strontium nickel oxide (Sr4NiO5) in I-4 by r²SCAN+U → V/N 15.5 Å3/atom
P12O25 in P21/m by r²SCAN+rVV10, harmonic → lowest Γ-point optical phonon frequency (r2SCAN, negative if imaginary) 29 cm-1, r2SCAN wavenumber of the highest optical mode at Γ excluding the non-analytical term 1393 cm-1, lowest r2SCAN vibrational frequency among modes that double the unit cell (negative for an imaginary mode) 13 cm-1, largest imaginary phonon frequency (r2SCAN, given as negative, 0 if none) 0 cm-1, maximum phonon frequency (r2SCAN) 1394 cm-1, ⟨ωph⟩ (r2SCAN) 538 cm-1